{"formula": "SnAg", "sg": "P2/m, no. 10", "xc": "PBEsol+D3(BJ)", "formation energy per atom [eV per atom]": 0.01}
{"formula": "RuTi3CN", "sg": "Imm2, no. 44", "xc": "MACE-MPA-0 (machine-learned potential)", "K_0 [GPa]": 170}
{"formula": "BaSrBiF", "sg": "P4/nmm", "xc": "PET-MAD-S 1.6 (machine-learned potential)", "remark": "without LO-TO splitting", "top zone-centre optical mode [cm⁻¹]": 207}
{"formula": "SnSc2Se", "sg": "R-3m, no. 166", "xc": "DFT (r2SCAN)", "remark": "doubtful: it relaxed to a cell whose proportions differ from the given one's by over 8%", "formation energy per atom [eV per atom]": -1.24}